DFT results

Crystal  Case  Theory  Distance between Al and Cl [Å]  Distance between Al and O [Å]  Cl-Al-O bond angle [°]
gaseous AlCl(OSiMe3)⁻  singlet, anion of: chloro(trimethylsiloxo)aluminium  ωB97X-D3(BJ)  2.337  1.768  98